Calculated properties

Q: What does RPBE//r2SCAN+rVV10 give for the reaction O-H* + (O)2Si(OEt)2* → (O)3Si(OEt)* + EtOH (later ligand exchange; following O-H* + Si(OEt)4 → O-Si(OEt)3* + EtOH and then O-H* + O-Si(OEt)3* → (O)2Si(OEt)2* + EtOH; the grafted Si is bonded to two O of the surface) on amorphous SiO2 with 4.1 OH per nm² (1.45 nm² cell) (remark: not checked against measurements; one patch of a glass that a learned potential made)?
A: The reaction energy to separated products at the most favourable site found is 1.04 eV.

Q: What does CCSD(T)//ωB97X-D3(BJ) give for gaseous TeCl(OEt) (name: chloro(ethoxo)tellurium) (remark: not checked against measurements)?
A: The IP_vert is 8.45 eV, the ionization energy (adiabatic) is 8.25 eV, the vertical electron affinity (VEA) is 0.40 eV, the adiabatic electron affinity (EA_a) is 1.89 eV and the anion vertical electron detachment energy (VEDE) is 3.29 eV.